DFT results

With r²SCAN, we obtain for AlHF<sub>2</sub> (space group C2/c) (temperature: 300) a lattice thermal conductivity along c at 300 K by the Boltzmann equation in r2SCAN of 24.21 W/(m K).